First-principles data

Ca8 Mg2 Rh1 [C2/m]
functional: DFT (r2SCAN)
resistivity times mean free path along worst axis: 26.7 ×10⁻¹⁶ Ω m²